Calculated properties

Ta2K3As (space group Cmcm, No. 63) | DFT (r2SCAN) | V/N 47 A^3/atom
Ca2Sr2BaGe2N6 (space group C2/m, No. 12) | DFT (r2SCAN) | V/N 17 A^3/atom